Fm-3m PbSe(111) on P63/mmc WSe2(0001) was studied in r2SCAN+rVV10, where its work of separation per unit area equals 0.260 J m⁻², its shortest interatomic distance across the interface equals 3.38 Å and its interface dipole barrier equals -0.0189 eV.

Within r2SCAN+rVV10, Fm-3m ZrO2(110) on Imma BaPbO3(121) is found to have a work of separation per unit area of 2.00 J m⁻², a shortest interatomic distance across the interface of 2.03 Å and an interface dipole barrier of -0.637 eV.